First-principles data

According to r²SCAN with HSE06 band edges, the H_i defect in O9Si3SnSr in P-6c2 (optimal growth conditions for forming the defect) has a formation energy at the VBM for charge state +1 of -2.05 eV and a formation energy at the VBM for charge state -1 of 6.51 eV. According to r²SCAN+rVV10 with HSE06 band edges, the V_F defect in CF2Sc2 in P-3m1 (optimal growth conditions for forming the defect) has a formation energy at the VBM for charge state +1 of -1.02 eV and a formation energy at the VBM for charge state 0 of 0.82 eV. At the r²SCAN with HSE06 band edges level, the Be_B defect in B2InO6Sc in R-3 (optimal growth conditions for forming the defect) (remark: further charges may be stable) shows a formation energy at the VBM for charge state +1 of 2.64 eV, a formation energy at the VBM for charge state 0 of 2.20 eV and a formation energy at the VBM for charge state -1 of 3.66 eV. At the r²SCAN+rVV10 with HSE06 band edges level, the Se_i defect in ordered Mg0.5Cd0.5Se in P3m1 (optimal growth conditions for forming the defect) shows a formation energy at the VBM for charge state +2 of 0.85 eV, a formation energy at the VBM for charge state +1 of 1.11 eV, a formation energy at the VBM for charge state 0 of 1.53 eV and a formation energy at the VBM for charge state -2 of 5.68 eV. At the r²SCAN with HSE06 band edges level, the Dy_Ba defect in BaGaHSn in P3m1 (reservoirs: phases into which the host would decompose) shows a formation energy at the VBM for charge state +1 of 1.04 eV and a formation energy at the VBM for charge state 0 of 1.85 eV. At the r²SCAN with HSE06 band edges level, the N_S defect in Be2S3Zn in Fdd2 (16b site (0.02, 0.42, 0.62), under growth conditions most favorable to the defect) shows a formation energy at the VBM for charge state +1 of 2.68 eV, a formation energy at the VBM for charge state 0 of 2.68 eV and a formation energy at the VBM for charge state -1 of 3.23 eV. At the r²SCAN with HSE06 band edges level, the Al_Si defect in Cu2Se3Si in Cc (optimal growth conditions for forming the defect) shows a formation energy at the VBM for charge state 0 of 0.58 eV and a formation energy at the VBM for charge state -1 of 0.63 eV. According to r²SCAN+rVV10 with HSE06 band edges, the In_Al defect in ordered In0.875Al0.125P in F-43m (optimal growth conditions for forming the defect) (remark: Its formation energy is below zero at every Fermi level, so either the crystal takes up this defect in bulk, or a competing phase that would limit it isn't listed) has a formation energy at the VBM for charge state 0 of -0.19 eV. At the r²SCAN with HSE06 band edges level, the V_K defect in KP3Si2 in C2/c (Wyckoff position 8f (0.08, 0.19, 0.07), at the chemical potential limit most favorable to the defect) (remark: further charges may be stable) shows a formation energy at the VBM for charge state 0 of 1.10 eV and a formation energy at the VBM for charge state -1 of 1.45 eV. According to r²SCAN+rVV10 with HSE06 band edges, F on Te's site in ZnTe in F-43m (in the growth that favours it most) has a formation energy at the VBM for charge state +1 of 0.80 eV and a formation energy at the VBM for charge state -1 of 3.33 eV. At the r²SCAN with HSE06 band edges level, F vacancy in BaMgAsF in P4/nmm (in the growth that favours it most) (remark: further charges may be stable) shows a formation energy at the VBM for charge state +1 of -1.27 eV. At the r²SCAN+rVV10 with HSE06 band edges level, the V_K defect in AuK2P in Cmcm (optimal growth conditions for forming the defect) (remark: further charges may be stable) shows a formation energy at the VBM for charge state -1 of 1.18 eV.